DFT results

Sn2NbS4Se2 (space group C2/m), neutral V(S) (next to 3 Sn), 27-atom cell
functional: DFT-r2SCAN
electronic DOS in a window of about ±0.4 eV centered on the Fermi energy: 0.254 states/eV per atom

Si2Se (space group Cmcm)
functional: r²SCAN+rVV10
remark: doubtful: the gap is so narrow that the bands may be crossed or inverted
computed band gap E_g: 0.03 eV

CuWTi2 (space group P4/mmm), neutral O(i), 32-atom cell
functional: DFT-r2SCAN
electronic DOS in a window of about ±0.4 eV centered on the Fermi energy: 0.865 states/eV per atom

Ti4MoRu3 (space group P4/mmm), neutral Mo vacancy, 32-atom cell
functional: DFT-r2SCAN
electronic DOS in a window of about ±0.4 eV centered on the Fermi energy: 0.514 states/eV per atom

MnAu2Sn6 (space group Immm), (001) surface, 14.3 Å film
functional: DFT-HSE06
remark: doubtful
electronic DOS in a window of about ±0.2 eV centered on the Fermi energy: 0.390 states/eV per atom

Ga6Al2N3As5 (space group P1), neutral As interstitial, 32-atom cell, from the pure elements
functional: DFT-r2SCAN
formation energy E_f: 2.50 eV

HfZrV2S8 (space group C2/m), sheet, 1 layer
functional: HSE06+D3(BJ)
remark: doubtful: it includes the strain energy of another functional's geometry
formation energy: -1.30 eV per atom

SrZn2AlSi (space group I4mm), (100) surface, 10.6 Å film
functional: DFT-r2SCAN
mean distance to the closest neighbouring atom: 2.661 Å
film thickness measured between the outermost atomic centers: 8.895 Å
shortest nearest-neighbor distance: 2.439 Å

alpha-TeO2 (space group P4_12_12), Co(Te), 1 in 8
functional: DFT-PBEsol
ΔE_sub: 2.08 eV

CrCoAs2 (space group Pmn2_1)
functional: MACE-MPA-0 (machine-learned potential)
lowest optical phonon frequency at Γ (imaginary shown as negative): 108.0 cm-1

CaAu6Si2 (space group P4/mmm)
functional: DFT-r2SCAN
unit-cell edge length a: 4.375 Å
unit cell dimension c: 8.602 Å

(100) Zn4HgS3Se2 surface (space group Imm2), 7.9 Å film
functional: HISS
computed band gap E_g: 2.88 eV

Rb2Cd2OSe2 (space group C2/m), P substituting for Se, 1 in 8
functional: r²SCAN+D3(BJ)-ATM
remark: doubtful: it includes the strain energy of another functional's geometry
ΔE_sub: 2.65 eV

Ta2ZrSi2 (space group P4/mbm)
functional: DFT-HSE06
electronic DOS in a window of about ±0.2 eV centered on the Fermi energy: 0.166 states/eV per atom

MnTiO4 (space group I-4m2)
functional: BLYP
total magnetic moment per atom: 0.50 μB per atom

NaBTiO4 (space group I-4)
functional: r²SCAN+D3(BJ)-ATM
formation energy: -2.79 eV per atom

quadruple perovskite SrFe4Cu3O12 (space group Im-3)
functional: DFT-r2SCAN
remark: doubtful
unit-cell edge length a: 7.280 Å
expt.: a = 7.349 Å (cubic AA'3B4O12-type perovskite)

GaAlSc8Y2N12 (space group Cm)
functional: DFT-HSE06
ΔE_mix vs. P3m1 YSc4GaN6 and P3m1 YSc4AlN6: 0.182 meV atom⁻¹

Ru2CsAsP (space group Cmcm)
functional: DFT-r2SCAN
crystallographic density D_x: 6.143 g cm⁻³
mean distance to the closest neighbouring atom: 2.589 Å
unit-cell edge length a: 5.775 Å
length of lattice vector b: 14.26 Å
unit cell dimension c: 5.790 Å
mean interatomic distance between arsenic and its 4 nearest neighbouring atoms: 2.423 Å

antifluorite OsK2Br6, S(Br), 16.7% S
functional: r²SCAN+SOC
remark: doubtful
electronic DOS in a window of about ±0.4 eV centered on the Fermi energy: 0.199 states/eV per atom
magnitude of the largest atomic orbital magnetic moment: 0.196 μ_B

wolframite-type MoMgO4 (space group P2/c)
functional: DFT (LDA)
remark: doubtful: it includes the strain energy of another functional's geometry
formation energy: -2.68 eV per atom
expt.: MoMgO4 (monoclinic, C2/m): formation enthalpy = -1400.4 kJ/mol (298 K)

(110) AgAuMg2 surface (space group Fm-3m), 4.6 Å film
functional: r²SCAN+SOC
remark: doubtful: it includes the strain energy of another functional's geometry
surface energy σ: 0.93 J/m2

Co4P4TeSe3 (space group Pc)
functional: SOGGA
V/N: 14.6 Å3/atom

ZrSSe (space group Pmn2_1), 2D sheet, 2 layers
functional: DFT (LDA)
ionization energy: 6.06 eV

Sc4ZrAg (space group P4/mmm)
functional: DFT-HSE06
computed band gap E_g: 0.00 eV

FeSi2 (space group Cmce), Bi(Si) (site 1 of 2), 1 in 16
functional: DFT-r2SCAN
total spin moment m_s of the cell: 1 μ_B
highest spin moment of any atom: 0.513 μ_B

Ta4Al2CN (space group P-3m1), (11-20) surface, 6.0 Å film
functional: DFT-r2SCAN
work function φ: 3.78 eV

Co4Ni2Pt3Cu (space group Cm)
functional: DFT-PBEsol
V/N: 12.1 Å3/atom

purple plague (Al2Au), Ti(Au), 1 in 8
functional: MVS
electronic DOS in a window of about ±0.4 eV centered on the Fermi energy: 0.316 states/eV per atom

Ga3ZnY4 (space group Pmm2), Li(Ga) (site 3 of 3), 1 in 12
functional: DFT-PBEsol
ΔE_sub: 1.88 eV

SnRh5 (space group Cmmm), neutral V(Rh) (site 1 of 3), 36-atom cell, Rh-rich
functional: BEEF-vdW
remark: doubtful: it includes the strain energy of another functional's geometry
formation energy E_f: 0.85 eV

In8AgCa2 (space group P4/mmm), neutral V(Ag), 44-atom cell, from the pure elements
functional: DFT-r2SCAN
formation energy E_f: 0.34 eV